First-principles data

[r2SCAN with HSE06 band edges] Zr5Si3 on SiGe(001): n-SBH = 0.51 eV, p-SBH = 0.52 eV
[r2SCAN+rVV10 with HSE06 band edges] P21/c SrNb2O6(010) on Cc Cu2SiSe3(010): valence band offset (SrNb2O6 relative to Cu2SiSe3) = -3.04 eV, conduction band offset (SrNb2O6 relative to Cu2SiSe3) = 0.06 eV
[r2SCAN+rVV10] hexagonal BN(0001)/monoclinic HfO2(10-1) interface: work of separation = 0.50 J m⁻², shortest distance across the interface = 1.53 angstrom, interface dipole = 0.68 eV
[r2SCAN+rVV10] orthorhombic Ba2ZnSb2(110)/cubic SrF2(111) interface: work of separation = 0.30 J m⁻², shortest distance across the interface = 2.79 angstrom, interface dipole = 0.15 eV
[DFT-r2SCAN] amorphous Y0.7P0.3O1.1N0.47 on Si (remark: a learned potential made the glass; this method failed its lab check): density ρ of the insulating film = 4.379 g/cm3, high-frequency dielectric constant of the insulator = 3.770
[r2SCAN+rVV10] cubic HoMg(100)/orthorhombic Sb2Se3(100) interface (remark: this method failed a lab check: work of separation): work of separation = 3.84 J m⁻²
[r2SCAN with HSE06 band edges] interface between SbTl and a-HfO2 (remark: a learned potential made the glass; doubtful): p-SBH = 3.605 eV
[r2SCAN with HSE06 band edges] Ru3Mg on amorphous ZrO2 (remark: a learned potential made the glass; doubtful): p-SBH = 4.087 eV
[r2SCAN+rVV10] cubic YH2(110)/cubic SrMg(110) interface: work of separation = 1.05 J m⁻², shortest distance across the interface = 2.03 angstrom, contact potential difference Φ(YH2) − Φ(SrMg) = -1.22 eV
[r2SCAN+rVV10 with HSE06 band edges] cubic AgI(110)/cubic SiGe(110) heterointerface: valence band offset (AgI relative to SiGe) = -0.79 eV, conduction band offset (AgI relative to SiGe) = 0.48 eV
[r2SCAN+rVV10 with HSE06 band edges] Fm-3m NiSi2(110) on P-1 In4Sn3O12(100) (remark: this method failed a lab check: a barrier's change between two metals on one substrate): n-SBH = -0.56 eV, p-SBH = 3.34 eV
[dielectric-dependent PBE0] Ge7Sn channel with an a-Mg0.6Zr0.4O1.4 dielectric (remark: a learned potential made the glass; this method failed its lab check): theoretical band-gap energy of the gate insulator = 6.018 eV
[HSE06 + spin-orbit coupling] Zn0.3125Mg0.6875Te/Hg0.1875Mg0.8125Se0.6875Te0.3125 heterostructure grown on GaSb(001): conduction band offset (Hg0.1875Mg0.8125Se0.6875Te0.3125 relative to Zn0.3125Mg0.6875Te) = -0.861 eV, valence band offset (Zn0.3125Mg0.6875Te relative to Hg0.1875Mg0.8125Se0.6875Te0.3125) = 0.380 eV, theoretical energy gap of Zn0.3125Mg0.6875Te = 2.517 eV, theoretical energy gap of Hg0.1875Mg0.8125Se0.6875Te0.3125 = 2.036 eV
[DFT-r2SCAN] interface between crystalline TiC and a-ZrO2, interfacial oxygen 4.5 nm⁻² (remark: a learned potential made the glass): metal work function after separation from the dielectric = 4.974 eV
[r2SCAN+rVV10] hexagonal MoSe2(0001)/tetragonal Mg2NF(001) interface: work of separation = 0.49 J m⁻², shortest distance across the interface = 2.83 angstrom, interface dipole = 0.40 eV
[DFT-r2SCAN] interface between largely disordered Ca and a-Al2O3, interfacial oxygen 7 nm⁻² (remark: a learned potential made the glass): metal work function after separation from the dielectric = 2.866 eV
[r2SCAN with HSE06 band edges] ScZn on 4H-SiC(0001) (remark: this method failed its lab check): n-SBH = 1.30 eV, p-SBH = 1.84 eV
[DFT-r2SCAN] Ba/AlP(110) contact: interfacial energy = -1.23 J m⁻²
[r2SCAN+rVV10 with HSE06 band edges] I4/mcm TiSb2(110) on I41/amd BaCu2O2(100) (remark: this method failed a lab check: a barrier's change between two metals on one substrate): n-SBH = 0.60 eV, p-SBH = 1.99 eV
[r2SCAN+rVV10 with HSE06 band edges] F-43m GaP(110) on Cmc21 Si2N2O(110): valence band offset (GaP relative to Si2N2O) = 1.95 eV, conduction band offset (GaP relative to Si2N2O) = -2.49 eV
[DFT-r2SCAN] interface between Ag and a-HfO2 (remark: a learned potential made the glass; this method failed a lab check: effective work function on HfO₂): Φm,eff = 4.001 eV
[r2SCAN+rVV10 with HSE06 band edges] tetragonal Cu2CdGeTe4(110)/monoclinic TiS3(001) heterointerface: valence band offset (Cu2CdGeTe4 relative to TiS3) = 0.51 eV, conduction band offset (Cu2CdGeTe4 relative to TiS3) = -0.05 eV
[a dielectric-dependent hybrid + spin-orbit coupling] β-Al1.5Ga0.5O3/β-Al0.5In0.25Ga1.25O3 heterostructure grown on β-Al1.25In0.25Ga0.5O3(001) (remark: this method failed a lab check: barrier for holes): valence band offset (β-Al1.5Ga0.5O3 relative to β-Al0.5In0.25Ga1.25O3) = -0.370 eV
[r2SCAN with HSE06 band edges] Zn/Ge(110) contact: n-SBH = 0.58 eV, p-SBH = 0.07 eV
[DFT-r2SCAN] interface between crystalline MoTaC2 and a-HfO2, interfacial oxygen 7 nm⁻² (remark: a learned potential made the glass; this method failed its lab check): Φm,eff = 4.291 eV
[DFT-r2SCAN] S in place of As at the interface of Al(001) on GaAs(001), ending in As, 1.56×10¹⁴ per cm² (remark: the reference site may not be converged; an idealized interface; this method failed its lab check on Si and Ge): bulk-to-interface segregation energy ΔE_seg (GaAs bulk reference) = -0.95 eV
[DFT-r2SCAN] interface between Co3Mo and a-Al2O3 (remark: a learned potential made the glass; this method failed a lab check: effective work function on HfO₂): Φm,eff = 4.416 eV
[r2SCAN+rVV10] trigonal BaMg2P2(0001)/rhombohedral Ba3Nb2O8(0001) interface: work of separation = 0.99 J m⁻², shortest distance across the interface = 2.05 angstrom, interface dipole = 3.13 eV
[r2SCAN+rVV10 with HSE06 band edges] orthorhombic Sr2Sn(001)/orthorhombic Bi2MoO6(110) heterointerface: valence band offset (Sr2Sn relative to Bi2MoO6) = 3.17 eV, conduction band offset (Sr2Sn relative to Bi2MoO6) = 0.65 eV
[r2SCAN+rVV10] hexagonal MoN(10-10)/cubic Cu3TaSe4(100) interface: shortest distance across the interface = 2.76 angstrom
[r2SCAN+rVV10] Pbcn W2C(010) on Fd-3m LaRu2(111): work of separation = 4.30 J m⁻², shortest distance across the interface = 2.02 angstrom, contact potential difference Φ(W2C) − Φ(LaRu2) = 1.59 eV
[r2SCAN+rVV10] Rh(001) on VN(110) (rock salt structure): work of separation = 4.08 J m⁻², work of adhesion (lesser of the work of separation and twice the metal surface energy) = 4.08 J m⁻², Young–Dupré contact angle = 71 °, interface spacing = 1.72 angstrom